Computed values

* VTiO₃ (R32, #155): HSE06 (remark: not the ground state) average DOS within approximately ±0.4 eV of the Fermi level 0.015 states/eV per atom, max. atomic spin moment ms 1.895 μB
* Y₂SiS (I4₁/amd, #141): LAK average DOS within approximately ±0.4 eV of the Fermi level 0.170 states/eV per atom
* AuW₃ (Pm3̄n, #223): OFR2 average DOS within approximately ±0.4 eV of the Fermi level 0.699 states/eV per atom
* NiPtV₆ (Pm3̄, #200), cobalt atom occupying a nickel lattice site (Co_Ni), 1 in 4: HISS average DOS within approximately ±0.4 eV of the Fermi level 0.698 states/eV per atom
* NbHf₃O (R3̄m, #166): r2SCAN average DOS within approximately ±0.4 eV of the Fermi level 0.573 states/eV per atom
* Sn₄Zn (C2/c, #15), neutral argon interstitial (Arᵢ), 30-atom cell: PBEsol (remark: doubtful: the cells may differ in a second way, such as a distortion that only some of them made, so their differences needn't come from the stated change) average DOS within approximately ±0.4 eV of the Fermi level 0.454 states/eV per atom
* Ni₅CoSi₆ (Pmm2, #25), neutral silicon vacancy (VSi) (site 4 of 6), 48-atom cell: r2SCAN average DOS within approximately ±0.4 eV of the Fermi level 0.234 states/eV per atom, spin polarization P close to the Fermi level -9.36 %, total spin moment per cell 2.902 μB, max. atomic spin moment ms 1.566 μB
* L12 AlNi₃, gold atom occupying an aluminum lattice site (AuAl), 1 in 8: LDA average DOS within approximately ±0.4 eV of the Fermi level 1.175 states/eV per atom, spin polarization P close to the Fermi level -18.00 %, max. atomic spin moment ms 0.216 μB
* ZnMgSr (P6̄m2, #187), aluminum atom occupying a zinc lattice site (AlZn), 1 in 12: PBEsol average DOS within approximately ±0.4 eV of the Fermi level 0.766 states/eV per atom
* Zn₃Cu₂Sc₃ (P6̄2m, #189): vdW-DF-C09 average DOS within approximately ±0.4 eV of the Fermi level 0.809 states/eV per atom
* Co₄Zr₃Ge₂Si₂ (Immm, #71), neutral silicon vacancy (VSi), 33-atom cell: r2SCAN+rVV10 average DOS within approximately ±0.4 eV of the Fermi level 0.681 states/eV per atom
* SnPdLu (P31m, #157), neutral tin vacancy (VSn), 27-atom cell: r2SCAN average DOS within approximately ±0.4 eV of the Fermi level 0.403 states/eV per atom
* In₂Rh₃Hf (Cmmm, #65): BLYP average DOS within approximately ±0.4 eV of the Fermi level 0.489 states/eV per atom
* Al₂PtMo₄Nb (Pm, #6): vdW-DF3-opt1 average DOS within approximately ±0.4 eV of the Fermi level 0.659 states/eV per atom
* GaIn₂Zr (P4/mmm, #123), neutral gallium vacancy (VGa), 32-atom cell: r2SCAN average DOS within approximately ±0.4 eV of the Fermi level 0.418 states/eV per atom
* Pt₂GdGe₂ (P4/nmm, #129), neutral platinum vacancy (VPt) (4-fold site), 30-atom cell: TM average DOS within approximately ±0.4 eV of the Fermi level 0.556 states/eV per atom, spin polarization P close to the Fermi level -13.73 %, total spin moment per cell 42.99 μB, max. atomic spin moment ms 6.794 μB
* Co₃V (Pm3̄m, #221): rev-vdW-DF2 average DOS within approximately ±0.4 eV of the Fermi level 1.011 states/eV per atom
* L12 SnNi₃, gallium atom occupying a nickel lattice site (GaNi), 1 in 24: r2SCAN+rVV10 average DOS within approximately ±0.4 eV of the Fermi level 0.527 states/eV per atom
* Heusler TiPd2Al (Fm-3m), Hf substituting for Ti, 1 in 8: r2SCAN average DOS within approximately ±0.4 eV of the Fermi level 0.671 states/eV per atom
* SnCuScSe₂Te (Cmcm, #63), gallium atom occupying a tin lattice site (GaSn), 1 in 6: HSE06 average DOS within approximately ±0.4 eV of the Fermi level 0.137 states/eV per atom
* Nb₃Ta₅C₂N₂ (P3m1, #156), hafnium atom occupying a niobium lattice site (HfNb) (site 1 of 3), 1 in 12: HSE06 average DOS within approximately ±0.4 eV of the Fermi level 0.311 states/eV per atom
* Cr₂MoNbN₂ (P4mm, #99): PBEsol average DOS within approximately ±0.4 eV of the Fermi level 0.489 states/eV per atom
* Co₅Fe₃ (P4mm, #99), chromium atom occupying an iron lattice site (CrFe) (site 1 of 3), 1 in 12: r2SCAN+rVV10 average DOS within approximately ±0.4 eV of the Fermi level 0.680 states/eV per atom, spin polarization P close to the Fermi level -51.71 %, total spin moment per cell 71.41 μB, max. atomic spin moment ms 3.056 μB
* Al₈Fe₄Np (I4/mmm, #139): MS1 (remark: doubtful) average DOS within approximately ±0.4 eV of the Fermi level 0.808 states/eV per atom, spin polarization P close to the Fermi level -61.66 %, max. atomic spin moment ms 3.700 μB